Formula	System	Functional	Remark	Log10 of the equilibrium fractional coverage by the intact molecule, ignoring reactions (250 °C)
methylated a-SiO2 representing SiOCH, with surface densities of 2.8 nm⁻² for Si-CH3 and 1.4 nm⁻² for OH	tricarbonyl(trimethylenemethane)ruthenium adsorbed on a full inhibitor layer of (dimethylamino)dimethyl(octyl)silane (bound by SiMe2(nOct)(NMe2) + H* → SiC10H23* + C2H7N; 0.7 per nm²), 1.45 nm² slab cell, gas phase at 10 Pa	transition-state theory on rev-vdW-DF2//r2SCAN+rVV10	not checked against measurements; one patch of a glass that a learned potential made; the slab may have a lower form; with estimated vibrations	-9.7